First-principles data

Zr5Mn5Si5H3 (space group Pmmn) / r2SCAN / atomic volume: 13.4 Å3/atom
Mn2Ni4Zn (space group P2/m) / r2SCAN / mass per unit volume: 8.33 g cm⁻³ / energy above the convex hull of competing phases: 48 meV/atom / cohesive energy: 4.00 eV per atom / density of states at the Fermi level: 0.43 per eV per atom